First-principles data

| Formula | Case | Theory | Remark | Orders of magnitude by which uptake on Cu(111) is faster than on Si3N4 at 150 °C | Orders of magnitude by which uptake on Cu(111) is faster than on Si3N4 at 250 °C | Orders of magnitude by which uptake on Cu(111) is faster than on Si3N4 at 350 °C |
|---|---|---|---|---|---|---|
| bare Cu(111) surface versus an amorphous Si3N4 surface with 4.3 NH2 per nm² and 4.3 NH per nm² | initial uptake of bis(acetylacetonato)dioxomolybdenum with no inhibitor, precursor pressure at the surface 10 Pa | transition-state theory on r²SCAN+rVV10 (no better than guessing on published processes) | this method missed its lab check on sticking probabilities; first steps on ideal surfaces, not a film's selectivity; one patch of a glass that a learned potential made; the slab has a lower form; this approach missed its lab check on selectivity; uptake on Cu(111) may be too high; uptake on Si3N4 may be too low | 1.2 | 2.2 | 3.0 |